Simulation summary

compound, space group, functional, average volume per atom [Å3/atom]
tetragonal Pt5AlSi, "P4/mmm, no. 123", r2SCAN, 15.1
tetragonal La2IrPd3Ga4, "P-4m2, no. 115", r2SCAN, 19.3
rhombohedral Rb3Pu3SbSe8, "R-3m, no. 166", r²SCAN+rVV10, 32.9
MnAg2Au, Pmm2, r2SCAN, 17.0
trigonal NaCaBiBr6, "P-31c, no. 163", r²SCAN+rVV10, 32.5
monoclinic Sr2VO(PO4)2, "Cc, no. 9", r²SCAN+U, 12.1
monoclinic KCrP2Se7, "C2, no. 5", r²SCAN+rVV10, 27.0
monoclinic AcIO4, "P21/c, no. 14", r2SCAN, 15.6
tetragonal Ba2Zn3Ga4Sn, "P-4m2, no. 115", r2SCAN, 22.9
tetragonal SmCoSi3, "I4mm, no. 107", r2SCAN, 15.9
rhombohedral Ti5Au2C3, "R-3m, no. 166", r2SCAN, 13.1
tetragonal HgGaAlS4, "I-4, no. 82", r2SCAN, 22.8
orthorhombic ScTa3Ru4, "Pmmm, no. 47", r2SCAN, 15.8
orthorhombic La4AlSn3, "Pmm2, no. 25", r2SCAN, 31.7
monoclinic LiSrAmTeO6, "Pc, no. 7", r2SCAN, 12.4
orthorhombic SrIrSb, "Pnma, no. 62", r2SCAN, 23.4
Cr2NiPd6, Fmmm, r2SCAN, 14.2
monoclinic PdSCl4, "C2/c, no. 15", r²SCAN+rVV10, 38.3
tetragonal Sc2TiCu, "P4/mmm, no. 123", r2SCAN, 19.2
tetragonal Ta2Rh9Cu, "P4/mmm, no. 123", r2SCAN, 14.1
tetragonal Sc4CuIn3, "P4/mmm, no. 123", r2SCAN, 21.0
monoclinic TmScO2Se, "P21/m, no. 11", r2SCAN, 16.6
trigonal AgNiCrF6, "P-31c, no. 163", r²SCAN+U, 13.6
triclinic C5H5O4Cl, "P-1, no. 2", r²SCAN+rVV10, 10.6